DFT results

AbA/CaC/AbA/BaB-stacked 4-layer MoS2, site letters run upward through the stack, cations lowercase and anions uppercase by optB86b-vdW (remark: not checked against measurements) => cell parameter a (kept at the isolated-layer value) 3.161 angstrom, interlayer adhesion energy per interface 25.25 meV Å⁻², ΔV (top vacuum − bottom vacuum) -0.2 mV, 2D polarization P_z (+z upward, normal to the layers) -0.002 pC/m
dried amorphous SiO2, with strained, exposed Si and 1.4 free OH per nm², N atom (bonded to 2 H and N) of intact adsorbed N2H4, coverage 0.69 per nm² by r2SCAN ΔSCF on r2SCAN+rVV10 geometries (remark: its lab check passed, but had no case like this; one small patch, and a learned potential made the glass; the surface is metastable, as it has a lower form) => N 1s binding energy (referenced to the vacuum level of the adsorbate-free surface, calibrated to one measured line) 407.06 eV